crystal	symmetry	case	functional	remark	result
CaMg2AsSb	P3m1	neutral Mg-on-Ca antisite, 45-atom cell	HSE06	-	calculated widest gap near the Fermi level 1.408 eV; calculated gap between filled and empty levels 1.408 eV
K3NaFe2O8	P-3m1	Mn substituting for Fe, 1 in 4	HSE06	doubtful	calculated widest gap near the Fermi level 2.204 eV